Calculated properties

Task: estimate the r2SCAN+rVV10 result for monoclinic Be₂ZnCdTe₄ (Pc).
Answer: magnetic moment 0.00 μB per atom